Relaxed structures from a DFT study of a Ga vacancy near the interface of HfO2 on GaN(0001)

They can include metastable forms and reference structures, such as a clean host or a free molecule. Learned potentials proposed many of the starting structures, and made any amorphous part.

A periodic cell (Ga74H4Hf36N75O73, charge +2, net moment 1 μB), relaxed in r2SCAN:
262
Lattice="11.4785 0 0 -0.4415 11.47 0 0.3635 -0.1144 23.3649" pbc="T T T"
N 8.905 2.622 0.012
N 5.77 3.425 0.043
N 6.715 0.442 0.066
N 0.569 1.633 0.115
N 2.559 4.024 0.123
N 10.936 4.753 0.127
N 4.869 6.414 0.102
N 10.261 7.892 0.064
N 0.988 10.285 0.097
N 8.001 5.662 0.243
N 1.838 7.075 0.208
N 7.004 8.654 0.191
N 4.159 9.366 0.187
N 3.647 1.015 0.299
N 9.326 10.955 0.289
Ga 4.363 4.598 0.728
Ga 0.541 8.47 0.72
Ga 8.825 9.101 0.689
Ga 2.792 10.624 0.742
Ga 8.478 0.867 0.776
Ga 5.38 1.658 0.833
Ga 10.693 2.933 0.762
Ga 7.538 3.814 0.766
Ga 1.226 5.29 0.808
Ga 9.818 6.139 0.821
Ga 5.842 10.104 0.832
Ga 2.23 2.235 0.876
Ga 6.631 6.878 0.939
Ga 3.562 7.643 0.929
Ga -0.346 11.432 0.95
N 8.459 0.77 2.734
N 10.66 3.006 2.748
N 7.565 3.819 2.737
N 4.437 4.58 2.716
N 0.499 8.408 2.705
N 8.877 9.146 2.693
N 2.726 10.681 2.729
N 5.366 1.549 2.766
N 2.257 2.262 2.807
N 1.339 5.322 2.76
N 9.763 6.112 2.769
N 6.657 6.86 2.838
N 3.574 7.63 2.837
N 5.82 9.983 2.778
N -0.386 11.434 2.847
Ga 6.7 0.283 3.411
Ga 3.602 0.99 3.393
Ga 0.489 1.759 3.445
Ga 8.893 2.538 3.399
Ga 5.789 3.332 3.386
Ga 2.683 4.06 3.389
Ga 11.064 4.798 3.396
Ga 8.01 5.587 3.422
Ga 4.886 6.334 3.429
Ga 1.778 7.111 3.39
Ga 10.208 7.905 3.372
Ga 7.13 8.674 3.393
Ga 4.052 9.436 3.395
Ga 0.971 10.16 3.4
Ga 9.303 10.919 3.391
N 3.597 0.982 5.346
N 5.796 3.287 5.347
N 2.696 4.042 5.349
N 10.198 7.876 5.338
N 4.039 9.399 5.344
N 0.94 10.158 5.35
N 9.316 10.915 5.348
N 6.692 0.228 5.355
N 0.487 1.752 5.391
N 8.887 2.511 5.367
N 11.077 4.798 5.361
N 8.004 5.571 5.377
N 4.906 6.332 5.377
N 1.793 7.095 5.353
N 7.128 8.634 5.352
Ga 8.452 0.717 6.006
Ga 5.365 1.488 5.979
Ga 2.266 2.248 5.981
Ga 10.645 3.025 6.026
Ga 7.562 3.781 5.997
Ga 4.461 4.542 5.971
Ga 1.365 5.303 5.986
Ga 9.776 6.093 5.992
Ga 6.68 6.857 5.987
Ga 3.567 7.62 5.952
Ga 0.474 8.384 5.983
Ga 8.884 9.143 6.015
Ga 5.803 9.907 5.985
Ga 2.708 10.664 5.973
Ga 11.08 11.425 5.986
N 5.38 1.452 7.934
N 2.271 2.229 7.94
N 4.469 4.528 7.935
N 3.558 7.587 7.916
N 0.463 8.375 7.939
N 5.8 9.867 7.926
N 2.697 10.639 7.908
N 11.076 11.424 7.947
N 8.455 0.681 7.965
N 10.65 3.015 8.006
N 7.562 3.756 7.966
N 1.377 5.278 7.963
N 9.775 6.077 7.958
N 6.671 6.834 7.971
N 8.887 9.132 7.98
Ga 3.607 0.936 8.536
Ga 5.777 3.239 8.548
Ga 4.878 6.325 8.458
Ga 1.791 7.097 8.491
Ga 6.692 0.152 8.599
Ga 0.51 1.715 8.584
Ga 8.877 2.451 8.582
Ga 2.719 4.001 8.559
Ga 11.084 4.815 8.624
Ga 8.013 5.552 8.559
Ga 10.189 7.854 8.633
Ga 7.122 8.633 8.617
Ga 4.025 9.367 8.579
Ga 0.935 10.162 8.55
Ga 9.343 10.902 8.657
O 1.514 7.021 10.354
N 3.626 0.917 10.467
N 5.766 3.21 10.5
N 2.734 3.972 10.533
N 8.032 5.51 10.515
N 4.029 9.37 10.453
N 0.931 10.157 10.499
N 6.721 0.09 10.568
N 0.523 1.711 10.571
N 8.871 2.411 10.565
N 11.097 4.802 10.642
N 4.92 6.447 10.559
N 10.174 7.842 10.605
N 7.144 8.625 10.577
N 9.376 10.908 10.646
Ga 7.538 3.721 11.009
Ga 5.397 1.36 11.114
Ga 2.32 2.134 11.113
Ga 10.646 2.986 11.058
Ga 1.448 5.285 11.098
Ga 0.465 8.413 11.067
Ga 2.738 10.566 11.091
Ga 6.86 6.858 11.161
N 4.127 7.118 11.2
Ga 5.688 9.769 11.229
Ga 8.424 0.609 11.255
Ga 9.744 6.076 11.307
Ga 11.142 11.401 11.288
Ga 4.408 4.206 11.385
Ga 8.893 9.134 11.353
O 2.125 5.628 12.757
O 5.444 1.179 12.928
O 10.558 2.828 12.936
O 7.471 3.609 12.859
O 0.76 8.536 12.934
H 8.889 9.182 12.901
O 2.614 10.794 12.923
O 2.486 1.99 12.998
O 6.592 6.699 12.961
O 5.356 9.425 13.031
O 9.34 6.237 13.118
O 0.392 0.052 13.178
O 4.73 4.092 13.174
O 8.315 0.627 13.262
Hf 8.82 2.5 13.93
Hf 3.954 0.826 14.05
Hf 0.678 2.014 13.998
Hf 1.268 6.869 13.961
Hf 6.509 4.97 14.086
Hf 5.623 8.001 14.293
Hf 1.203 10.11 14.303
O 4.73 6.161 14.543
O 11.322 5.816 14.74
O 1.569 3.661 14.775
O 7.17 9.136 14.928
O 8.503 4.206 15.041
Hf 3.653 4.439 14.975
Hf 9.339 6.102 15.058
Hf 7.146 11.24 15.059
O 10.338 2.002 15.367
O 1.529 8.289 15.44
O 2.849 10.741 15.355
O 5.61 0.426 15.547
O 2.383 6.006 15.454
O 1.331 1.011 15.596
O 3.87 2.32 15.576
O 7.283 6.425 15.566
O 7.799 1.773 15.729
O 5.699 4.078 15.748
O 11.305 10.062 15.791
O 4.38 8.536 16
O 8.768 10.823 16.121
Hf 0.746 4.776 16.315
O 9.7 7.789 16.329
Hf 11.105 0.286 16.724
Hf 5.853 2.218 16.819
O 10.077 4.915 16.824
Hf 7.968 8.859 16.763
Hf 4.237 10.482 16.818
Hf 3.046 7.294 16.893
Hf 9.224 2.988 16.987
O 2.667 4.213 17.024
O 6.376 10.281 17.034
Hf 2.431 2.093 17.189
O 4.585 5.897 17.196
Hf 0.03 8.574 17.234
O 0.323 3.122 17.312
Hf 6.589 5.56 17.456
O 0.61 6.463 17.483
O 7.377 3.532 17.575
O 3.615 0.487 17.828
O 6.835 7.608 17.944
O 2.037 8.912 17.857
O 1.058 0.902 18.123
O 9.9 1.427 18.081
O 4.375 2.79 18.232
O 10.697 10.208 18.191
O 6.161 0.907 18.368
O 8.397 5.931 18.644
Hf 10.347 5.768 18.739
O 8.25 9.571 18.708
Hf 3.708 4.756 18.797
O 4.517 9.786 18.761
O 3.016 6.722 18.939
O 10.575 7.756 19.103
O 5.744 4.935 19.245
Hf 6.442 10.57 19.159
Hf 11.555 2.304 19.258
O 2.016 3.278 19.336
O 10.137 3.832 19.4
Hf 4.373 1.062 19.726
Hf 2.912 8.929 19.699
Hf 7.909 7.62 19.805
Hf 9.725 10.51 19.944
O 8.396 0.186 20.405
O 2.537 10.732 20.448
O 11.345 0.644 20.479
O 6.492 8.96 20.486
O 5.574 2.485 20.735
O 5.794 0.025 20.763
O 9.955 5.987 20.922
O 1.469 7.978 20.885
O 3.836 4.745 20.957
O 4.082 7.901 21.021
O 9.118 8.762 21.003
O 2.838 1.604 21.129
O 1.253 5.325 21.068
O 11.276 9.859 21.146
O 7.943 3.49 21.175
Hf 6.108 4.41 21.164
O 6.889 6.458 21.178
O 11.586 2.972 21.259
Hf 10.937 7.836 21.279
Hf 7.169 1.354 21.502
Hf 2.066 3.482 21.477
Hf 1.485 -0.046 21.604
Hf 9.95 4.037 21.593
Hf 2.693 6.512 21.57
Hf 5.776 8.055 22.096
H 3.992 1.003 22.649
H 8.234 5.794 22.622
H 9.771 10.881 22.641

A periodic cell (Ga74H4Hf36N75O73, charge +3), relaxed in r2SCAN:
262
Lattice="11.4785 0 0 -0.4415 11.47 0 0.3635 -0.1144 23.3649" pbc="T T T"
N 8.903 2.632 0.012
N 5.767 3.437 0.04
N 6.715 0.453 0.068
N 0.571 1.649 0.116
N 2.558 4.034 0.121
N 10.935 4.76 0.123
N 4.864 6.427 0.107
N 10.262 7.899 0.06
N 0.988 10.296 0.098
N 8 5.669 0.241
N 1.835 7.082 0.219
N 7.006 8.665 0.189
N 4.157 9.377 0.187
N 3.647 1.027 0.305
N 9.329 10.968 0.288
Ga 4.361 4.608 0.725
Ga 0.538 8.481 0.717
Ga 8.828 9.112 0.681
Ga 2.792 10.637 0.742
Ga 8.478 0.877 0.777
Ga 5.38 1.67 0.834
Ga 10.692 2.943 0.762
Ga 7.535 3.822 0.766
Ga 1.222 5.295 0.81
Ga 9.817 6.146 0.815
Ga 5.843 10.115 0.829
Ga 2.23 2.246 0.883
Ga 6.634 6.888 0.935
Ga 3.56 7.656 0.934
Ga -0.344 11.447 0.949
N 8.458 0.781 2.738
N 7.561 3.828 2.739
N 4.434 4.589 2.714
N 0.496 8.422 2.705
N 8.878 9.16 2.69
N 2.725 10.694 2.733
N 5.365 1.562 2.772
N 2.259 2.272 2.816
N 10.658 3.013 2.751
N 1.337 5.325 2.762
N 9.762 6.12 2.766
N 6.658 6.873 2.835
N 3.571 7.641 2.843
N 5.819 9.996 2.778
N -0.383 11.445 2.85
Ga 6.7 0.297 3.41
Ga 3.602 0.999 3.399
Ga 0.489 1.77 3.448
Ga 8.891 2.549 3.399
Ga 5.785 3.346 3.39
Ga 2.686 4.07 3.394
Ga 11.06 4.806 3.393
Ga 8.009 5.597 3.416
Ga 4.888 6.341 3.416
Ga 1.769 7.116 3.376
Ga 10.205 7.915 3.363
Ga 7.131 8.687 3.384
Ga 4.052 9.45 3.389
Ga 0.971 10.172 3.4
Ga 9.305 10.931 3.387
N 1.777 7.097 5.338
N 10.193 7.885 5.334
N 7.128 8.652 5.349
N 4.041 9.409 5.346
N 6.69 0.246 5.362
N 3.599 0.987 5.364
N 0.491 1.763 5.399
N 8.883 2.523 5.372
N 5.787 3.306 5.358
N 2.702 4.053 5.362
N 11.07 4.804 5.361
N 7.999 5.582 5.374
N 4.908 6.343 5.361
N 0.947 10.168 5.361
N 9.32 10.93 5.351
Ga 3.555 7.615 5.899
Ga 8.454 0.731 6.003
Ga 5.365 1.511 5.984
Ga 2.269 2.259 5.988
Ga 10.642 3.032 6.025
Ga 7.556 3.794 5.997
Ga 4.462 4.57 5.99
Ga 1.357 5.304 5.977
Ga 9.769 6.101 5.984
Ga 6.677 6.872 5.971
Ga 0.468 8.389 5.969
Ga 8.888 9.156 6.004
Ga 5.808 9.924 5.966
Ga 2.714 10.668 5.977
Ga 11.085 11.436 5.987
N 3.522 7.58 7.85
N 5.38 1.483 7.95
N 0.452 8.379 7.931
N 5.799 9.889 7.935
N 8.454 0.69 7.972
N 2.287 2.231 7.955
N 10.648 3.015 8.011
N 7.552 3.77 7.969
N 4.468 4.589 7.967
N 1.361 5.271 7.959
N 9.763 6.083 7.956
N 6.671 6.867 7.951
N 8.894 9.151 7.976
N 2.727 10.618 7.951
N 11.092 11.429 7.956
Ga 3.619 0.938 8.543
Ga 7.993 5.571 8.543
Ga 4.878 6.402 8.497
Ga 1.767 7.087 8.458
Ga 4.048 9.305 8.465
Ga 0.937 10.153 8.546
Ga 6.689 0.185 8.588
Ga 0.519 1.725 8.59
Ga 8.869 2.467 8.58
Ga 5.761 3.282 8.569
Ga 2.721 4.016 8.568
Ga 11.066 4.817 8.618
Ga 10.181 7.857 8.622
Ga 7.137 8.65 8.591
Ga 9.351 10.917 8.654
O 1.55 7.03 10.337
N 3.655 0.836 10.48
N 5.707 3.291 10.524
N 2.726 3.97 10.538
N 7.957 5.546 10.504
N 4.696 6.718 10.516
N 4.056 8.966 10.463
N 0.962 10.125 10.5
N 6.688 0.118 10.573
N 0.541 1.712 10.578
N 8.85 2.428 10.563
N 11.06 4.814 10.643
N 10.166 7.838 10.6
N 7.148 8.653 10.561
N 9.384 10.919 10.65
Ga 7.504 3.74 11.01
Ga 5.382 1.448 11.145
Ga 2.354 2.13 11.12
Ga 10.642 2.984 11.061
Ga 1.421 5.281 11.079
Ga 6.791 6.9 11.138
N 4.125 7.763 11.084
Ga 0.458 8.384 11.07
Ga 2.729 10.529 11.136
Ga 8.436 0.634 11.268
Ga 9.694 6.08 11.312
Ga 5.85 9.85 11.308
Ga 11.163 11.404 11.293
Ga 4.373 4.461 11.39
Ga 8.923 9.141 11.356
O 2.172 5.692 12.692
O 5.46 1.192 12.941
O 10.56 2.813 12.932
O 7.481 3.618 12.856
O 6.527 6.723 12.918
O 0.751 8.53 12.928
H 8.861 9.181 12.9
O 2.686 10.72 12.938
O 2.503 1.942 12.995
O 5.363 9.467 13.014
O 9.275 6.233 13.115
O 0.425 0.034 13.17
O 4.729 4.143 13.174
O 8.316 0.635 13.257
Hf 8.822 2.51 13.944
Hf 1.288 6.862 13.946
Hf 0.689 2.013 14.001
Hf 3.973 0.83 14.069
Hf 6.521 4.99 14.069
Hf 5.615 8.016 14.304
Hf 1.215 10.098 14.32
O 4.743 6.193 14.562
O 1.587 3.665 14.739
O 11.322 5.81 14.694
O 7.169 9.144 14.914
O 8.499 4.219 15.044
Hf 3.694 4.455 15.02
Hf 9.345 6.105 15.062
Hf 7.164 11.246 15.084
O 10.347 2.008 15.364
O 2.385 5.997 15.443
O 1.558 8.288 15.416
O 2.853 10.755 15.364
O 7.281 6.463 15.544
O 5.621 0.43 15.553
O 1.336 1.013 15.597
O 3.887 2.325 15.581
O 7.817 1.775 15.74
O 5.738 4.081 15.732
O 11.32 10.054 15.794
O 4.387 8.548 15.993
O 8.782 10.811 16.125
Hf 0.746 4.766 16.287
O 9.705 7.787 16.329
Hf 11.109 0.277 16.728
Hf 5.867 2.22 16.83
O 10.089 4.923 16.807
Hf 7.953 8.83 16.76
Hf 4.245 10.491 16.83
Hf 3.047 7.291 16.88
Hf 9.243 2.992 17.005
O 2.649 4.198 17.021
O 6.388 10.277 17.029
Hf 2.435 2.086 17.198
O 4.566 5.848 17.154
Hf 0.037 8.566 17.243
O 0.314 3.123 17.307
Hf 6.585 5.549 17.448
O 0.626 6.457 17.451
O 7.387 3.533 17.584
O 3.614 0.485 17.838
O 2.044 8.909 17.847
O 6.806 7.594 17.941
O 1.058 0.899 18.124
O 9.903 1.414 18.08
O 4.382 2.794 18.227
O 10.703 10.203 18.193
O 6.16 0.894 18.36
O 8.412 5.947 18.617
Hf 10.361 5.766 18.728
O 8.254 9.545 18.698
Hf 3.698 4.748 18.795
O 4.525 9.78 18.76
O 3.035 6.726 18.913
O 10.631 7.747 19.097
O 5.74 4.947 19.233
Hf 6.451 10.56 19.161
Hf 11.553 2.298 19.256
O 2.018 3.267 19.333
O 10.125 3.822 19.371
Hf 4.373 1.051 19.735
Hf 2.918 8.915 19.695
Hf 7.895 7.606 19.808
Hf 9.729 10.498 19.942
O 8.398 0.173 20.399
O 2.543 10.723 20.444
O 11.345 0.638 20.48
O 6.494 8.955 20.487
O 5.577 2.477 20.73
O 5.8 0.017 20.762
O 9.961 5.978 20.906
O 1.487 7.971 20.893
O 3.844 4.734 20.955
O 4.09 7.886 21.014
O 9.127 8.739 20.984
O 2.84 1.599 21.13
O 1.271 5.324 21.06
O 11.28 9.848 21.142
O 11.578 2.98 21.248
O 7.941 3.482 21.167
Hf 6.103 4.403 21.157
O 6.885 6.45 21.183
Hf 10.951 7.824 21.273
Hf 7.174 1.349 21.497
Hf 2.063 3.477 21.481
Hf 1.49 -0.056 21.597
Hf 9.941 4.033 21.588
Hf 2.707 6.506 21.591
Hf 5.773 8.059 22.102
H 8.229 5.798 22.619
H 9.773 10.904 22.64
H 3.988 1.018 22.656

A periodic cell (Ga74H4Hf36N75O73, charge +1), relaxed in r2SCAN:
262
Lattice="11.4785 0 0 -0.4415 11.47 0 0.3635 -0.1144 23.3649" pbc="T T T"
N 8.921 2.648 0.044
N 6.715 0.453 0.056
N 0.578 1.667 0.143
N 5.764 3.45 0.056
N 2.562 4.038 0.125
N 10.945 4.765 0.142
N 4.865 6.437 0.128
N 10.254 7.903 0.069
N 0.986 10.297 0.092
N 1.837 7.079 0.213
N 7.001 8.669 0.19
N 4.156 9.383 0.19
N 3.653 1.034 0.312
N 7.995 5.68 0.257
N 9.332 10.975 0.29
Ga 4.364 4.622 0.736
Ga 0.541 8.477 0.714
Ga 8.823 9.118 0.691
Ga 2.794 10.644 0.743
Ga 8.479 0.889 0.772
Ga 5.388 1.681 0.832
Ga 10.704 2.957 0.791
Ga 7.536 3.833 0.774
Ga 1.231 5.298 0.823
Ga 9.817 6.146 0.823
Ga 5.839 10.112 0.831
Ga 2.241 2.256 0.898
Ga 6.629 6.9 0.948
Ga 3.557 7.664 0.934
Ga -0.335 11.458 0.95
N 8.465 0.797 2.739
N 4.443 4.612 2.73
N 0.509 8.433 2.712
N 8.881 9.174 2.702
N 2.736 10.706 2.739
N 5.377 1.578 2.777
N 2.274 2.289 2.831
N 10.671 3.031 2.774
N 7.568 3.85 2.751
N 1.35 5.345 2.78
N 9.768 6.136 2.778
N 6.663 6.893 2.85
N 3.58 7.66 2.848
N 5.825 10.01 2.787
N 0.071 -0.013 2.854
Ga 6.708 0.308 3.423
Ga 3.615 1.01 3.411
Ga 8.898 2.568 3.406
Ga 5.792 3.367 3.402
Ga 2.7 4.089 3.416
Ga 11.072 4.828 3.41
Ga 8.013 5.621 3.437
Ga 4.893 6.366 3.444
Ga 1.789 7.136 3.405
Ga 10.217 7.931 3.374
Ga 7.134 8.703 3.412
Ga 4.06 9.461 3.412
Ga 0.985 10.184 3.414
Ga 9.315 10.948 3.393
Ga 0.504 1.784 3.459
N 10.215 7.91 5.343
N 6.703 0.265 5.375
N 3.615 1.002 5.373
N 0.51 1.786 5.406
N 8.899 2.552 5.375
N 5.8 3.339 5.366
N 2.721 4.078 5.38
N 11.089 4.834 5.374
N 8.008 5.619 5.394
N 4.92 6.377 5.387
N 1.812 7.126 5.371
N 7.136 8.674 5.377
N 4.06 9.426 5.368
N 0.973 10.189 5.375
N 9.339 10.952 5.354
Ga 11.549 -0.012 5.997
Ga 8.473 0.757 6.008
Ga 5.38 1.541 5.994
Ga 2.291 2.281 6.003
Ga 10.662 3.059 6.034
Ga 7.572 3.826 6.01
Ga 4.48 4.609 6.028
Ga 1.378 5.332 6.003
Ga 9.784 6.129 6.004
Ga 6.678 6.899 6.035
Ga 3.588 7.647 5.988
Ga 0.491 8.411 5.994
Ga 8.901 9.178 6.017
Ga 5.814 9.944 6.019
Ga 2.744 10.684 6.019
N 5.396 1.53 7.944
N 3.566 7.622 7.95
N 11.566 -0.012 7.957
N 8.486 0.728 7.964
N 2.311 2.258 7.962
N 10.677 3.049 8.01
N 7.578 3.813 7.97
N 4.488 4.634 7.989
N 1.386 5.306 7.973
N 9.787 6.116 7.967
N 6.667 6.899 8.013
N 0.482 8.405 7.95
N 8.916 9.176 7.977
N 5.809 9.921 7.983
N 2.767 10.641 7.986
Ga 1.801 7.116 8.504
Ga 6.709 0.239 8.588
Ga 3.647 0.968 8.57
Ga 0.545 1.756 8.601
Ga 8.894 2.511 8.582
Ga 5.786 3.326 8.581
Ga 2.746 4.043 8.588
Ga 11.092 4.85 8.638
Ga 8.016 5.613 8.581
Ga 10.206 7.89 8.641
Ga 7.163 8.69 8.647
Ga 0.972 10.183 8.565
Ga 9.379 10.943 8.646
Ga 4.878 6.425 8.686
Ga 4.077 9.332 8.654
O 1.585 7.046 10.372
N 6.733 0.246 10.533
N 3.691 0.881 10.503
N 5.741 3.372 10.517
N 2.766 4.007 10.543
N 8.024 5.596 10.529
N 1.002 10.155 10.509
N 0.577 1.751 10.581
N 8.89 2.489 10.554
N 10.208 7.875 10.607
N 7.215 8.715 10.603
N 9.427 10.951 10.621
N 11.101 4.845 10.654
N 4.868 6.611 10.716
N 4.209 9.165 10.665
Ga 7.537 3.803 11.017
Ga 5.42 1.542 11.148
Ga 2.399 2.179 11.127
Ga 10.673 3.021 11.073
Ga 1.462 5.295 11.095
Ga 6.749 6.931 11.118
Ga 0.499 8.413 11.074
Ga 2.802 10.526 11.13
Ga 8.477 0.678 11.19
Ga 11.641 -0.04 11.264
Ga 4.431 4.662 11.324
Ga 9.727 6.12 11.32
Ga 5.877 9.964 11.266
Ga 8.953 9.177 11.368
N 4.34 7.865 11.538
O 2.156 5.619 12.76
O 10.545 2.788 12.932
O 7.482 3.668 12.865
O 0.749 8.51 12.933
H 8.964 9.256 12.919
O 2.701 10.673 12.947
O 5.45 1.339 12.956
O 2.488 1.931 13.001
O 6.644 6.787 12.976
O 0.429 0.019 13.148
O 8.319 0.589 13.133
O 4.72 4.198 13.124
O 9.372 6.256 13.135
O 5.7 10.028 13.132
Hf 8.761 2.436 13.899
Hf 5.344 8.076 13.87
Hf 3.97 0.791 14.025
Hf 0.662 1.985 13.983
Hf 1.238 6.832 13.952
Hf 6.494 5.038 14.079
Hf 1.166 10.088 14.312
O 4.743 6.23 14.523
O 11.339 5.72 14.731
Hf 6.966 11.047 14.741
O 1.577 3.61 14.766
Hf 3.651 4.406 14.895
O 6.907 8.886 14.89
O 8.599 4.109 15.044
Hf 9.363 6.04 15.072
O 10.292 1.898 15.329
O 2.386 5.968 15.427
O 1.452 8.237 15.438
O 2.754 10.754 15.369
O 5.551 0.328 15.488
O 3.857 2.278 15.545
O 1.264 0.969 15.58
O 7.7 1.68 15.587
O 7.371 6.258 15.637
O 5.664 4.056 15.692
O 11.241 10.012 15.753
O 4.234 8.542 15.855
O 8.618 10.651 15.885
Hf 0.755 4.736 16.325
O 9.669 7.739 16.312
Hf 7.856 8.798 16.64
Hf 11.021 0.232 16.666
Hf 5.86 2.15 16.73
Hf 4.174 10.411 16.792
Hf 9.2 2.949 16.902
O 10.077 4.868 16.85
Hf 3.041 7.264 16.852
O 2.651 4.166 17.021
O 6.278 10.169 17.005
Hf 2.399 2.037 17.158
O 4.566 5.862 17.18
Hf -0.022 8.521 17.205
O 0.3 3.071 17.285
Hf 6.571 5.514 17.432
O 7.356 3.456 17.507
O 0.59 6.418 17.481
O 3.563 0.44 17.823
O 1.999 8.858 17.837
O 6.78 7.54 17.934
O 9.846 1.374 18.022
O 0.994 0.843 18.067
O 10.63 10.162 18.144
O 4.365 2.742 18.202
O 6.126 0.851 18.307
O 8.201 9.512 18.645
Hf 10.324 5.719 18.747
O 8.371 5.87 18.664
O 4.465 9.708 18.734
Hf 3.702 4.707 18.774
O 3.014 6.686 18.935
O 10.546 7.711 19.096
Hf 6.397 10.504 19.084
Hf 11.525 2.244 19.228
O 5.734 4.865 19.23
O 1.995 3.187 19.327
O 10.132 3.784 19.418
Hf 4.353 1.047 19.678
Hf 7.863 7.592 19.747
Hf 2.874 8.85 19.676
Hf 9.68 10.45 19.902
O 8.369 0.13 20.358
O 11.308 0.59 20.446
O 2.481 10.66 20.413
O 6.454 8.931 20.459
O 5.762 -0.018 20.711
O 5.562 2.444 20.724
O 3.836 4.693 20.947
O 9.968 5.933 20.941
O 1.435 7.905 20.889
O 4.053 7.867 21.045
O 9.079 8.72 20.97
O 2.837 1.54 21.131
Hf 6.107 4.368 21.14
O 1.263 5.251 21.053
O 11.245 9.815 21.123
O 7.937 3.426 21.172
O 6.858 6.433 21.168
O 11.577 2.908 21.258
Hf 10.901 7.801 21.271
Hf 7.142 1.285 21.45
Hf 2.053 3.419 21.475
Hf 1.467 -0.103 21.564
Hf 9.948 3.982 21.587
Hf 2.685 6.455 21.577
Hf 5.767 8.041 22.081
H 8.237 5.798 22.631
H 9.777 10.902 22.641
H 3.978 1.022 22.662
